Compound; Space group; Functional; Result
ordered ZnSe0.75S0.25; R3m; r2SCAN shifted to the HSE06 gap; "refractive index at long wavelengths 2.42; electronic permittivity 5.86; refractive index at 589 nm 2.57; birefringence at long wavelengths 0.002; birefringence at 589 nm 0.001; onset of direct absorption at 1 per μm 2.54 eV"
KAuI2; R-3m; r2SCAN+rVV10 shifted to the HSE06 gap; "refractive index at long wavelengths 1.74; electronic permittivity 3.02; refractive index at 589 nm 1.78; birefringence at long wavelengths 0.307; birefringence at 589 nm 0.346; Abbe number 23"